DFT results

At the SevenNet-l3i5 (machine-learned potential) level, Ru3Ni2Sc6 (#71) shows a G_H of 19.59 GPa, an aggregate Young's modulus Y (VRH) of 55.04 GPa, a ν (Hill average) of 0.405, a longitudinal sound speed in the polycrystalline material of 4.574 km s⁻¹, a transverse sound velocity v_t of the polycrystalline aggregate of 1.831 km s⁻¹ and a θ_D from the mean sound velocity of 236.3 K.

At the PET-OMat-S (machine-learned potential) level, LiCdSeH (R-3m) shows a G_H of 8.65 GPa, an aggregate Young's modulus Y (VRH) of 23.32 GPa, an elastic tensor component C11 of 42.69 GPa, an elastic tensor component C12 of 29.18 GPa, an elastic tensor component C13 of 17.19 GPa and an elastic tensor component C33 of 28.35 GPa.

At the DFT-PBEsol level, ordered K0.5Na0.5AlGe (#99) shows a G_H of 9.61 GPa, an aggregate Young's modulus Y (VRH) of 25.90 GPa, an elastic tensor component C11 of 51.41 GPa, an elastic tensor component C12 of 48.20 GPa, an elastic tensor component C13 of 14.93 GPa and an elastic tensor component C33 of 28.20 GPa.

According to PET-MAD-S 1.6 (machine-learned potential), V2Au3 (I4/mmm) has a G_H of 56.17 GPa, an aggregate Young's modulus Y (VRH) of 150.8 GPa, an elastic tensor component C11 of 259.5 GPa, an elastic tensor component C12 of 101.6 GPa, an elastic tensor component C13 of 127.5 GPa and an elastic tensor component C33 of 202.2 GPa.

According to SevenNet-l3i5+D3(BJ) (machine-learned potential), TaNO2F6 (#12) (remark: doubtful: it relaxed to a cell whose proportions differ from the given one's by over 8%) has a G_H of 4.69 GPa, an aggregate Young's modulus Y (VRH) of 10.92 GPa and a ν (Hill average) of 0.163.

According to SevenNet-l3i5 (machine-learned potential), Ag3Co4 (#139) has a G_H of 41.16 GPa, an aggregate Young's modulus Y (VRH) of 112.7 GPa, an elastic tensor component C11 of 212.5 GPa, an elastic tensor component C12 of 89.35 GPa, an elastic tensor component C13 of 125.8 GPa and an elastic tensor component C33 of 191.8 GPa.

At the MACE-MPA-0 (machine-learned potential) level, In4AuCuSr2 (#38) shows a G_H of 17.98 GPa, an aggregate Young's modulus Y (VRH) of 46.90 GPa, a ν (Hill average) of 0.304, a longitudinal sound speed in the polycrystalline material of 2.973 km s⁻¹, a transverse sound velocity v_t of the polycrystalline aggregate of 1.578 km s⁻¹ and a θ_D from the mean sound velocity of 177.9 K.

According to MACE-MPA-0 (machine-learned potential), Cr4Ta3 (#139) (keeping the Ta3Nb4 lattice) has a G_H of 30.68 GPa, an aggregate Young's modulus Y (VRH) of 56.89 GPa, an elastic tensor component C11 of 66.85 GPa, an elastic tensor component C12 of -26.68 GPa, an elastic tensor component C13 of -4.42 GPa and an elastic tensor component C33 of 97.24 GPa.

According to SevenNet-l3i5 (machine-learned potential), NiAg (#123) has a G_H of 52.31 GPa, an aggregate Young's modulus Y (VRH) of 138.8 GPa, an elastic tensor component C11 of 218.0 GPa, an elastic tensor component C12 of 75.46 GPa, an elastic tensor component C13 of 112.8 GPa and an elastic tensor component C33 of 162.5 GPa.

According to EAM (force field), Ni7Pt (#187) has a G_H of 72.75 GPa, an aggregate Young's modulus Y (VRH) of 193.1 GPa, an elastic tensor component C11 of 314.9 GPa, an elastic tensor component C12 of 163.8 GPa, an elastic tensor component C13 of 110.1 GPa and an elastic tensor component C33 of 288.9 GPa.

According to PET-OMat-S (machine-learned potential), Ga3AuCa (#107) has a G_H of 16.70 GPa, an aggregate Young's modulus Y (VRH) of 45.63 GPa, an elastic tensor component C11 of 64.74 GPa, an elastic tensor component C12 of 41.70 GPa, an elastic tensor component C13 of 61.33 GPa and an elastic tensor component C33 of 100.8 GPa.

At the PET-OMat-S (machine-learned potential) level, ZnAl2Fe9 (#164) shows a G_H of 50.60 GPa, an aggregate Young's modulus Y (VRH) of 134.4 GPa, an elastic tensor component C11 of 249.3 GPa, an elastic tensor component C12 of 87.83 GPa, an elastic tensor component C13 of 54.06 GPa and an elastic tensor component C33 of 283.4 GPa.

According to DFT-PBEsol, ordered GeS0.25Se0.5Te0.25 (#123) has a G_H of 40.19 GPa, an aggregate Young's modulus Y (VRH) of 99.62 GPa, an elastic tensor component C11 of 120.3 GPa, an elastic tensor component C12 of 61.85 GPa, an elastic tensor component C13 of 6.25 GPa and an elastic tensor component C33 of 184.0 GPa.

At the SevenNet-0 (machine-learned potential) level, FeCu2BaS4 (#121) shows a G_H of 13.86 GPa, an aggregate Young's modulus Y (VRH) of 38.23 GPa, an elastic tensor component C11 of 80.10 GPa, an elastic tensor component C12 of 55.05 GPa, an elastic tensor component C13 of 41.67 GPa and an elastic tensor component C33 of 56.04 GPa.

According to PET-OMAD-S (machine-learned potential), AgMo3 (#223) has a G_H of 75.42 GPa, an aggregate Young's modulus Y (VRH) of 204.6 GPa, an elastic tensor component C11 of 405.7 GPa, an elastic tensor component C12 of 154.2 GPa, an elastic tensor component C44 of 52.87 GPa and a ν (Hill average) of 0.357.

According to PET-OMat-S (machine-learned potential), Zr4MoCo (I422) has a G_H of 7.51 GPa, an aggregate Young's modulus Y (VRH) of 22.00 GPa, an elastic tensor component C11 of 129.6 GPa, an elastic tensor component C12 of 119.7 GPa, an elastic tensor component C13 of 89.66 GPa and an elastic tensor component C33 of 121.6 GPa.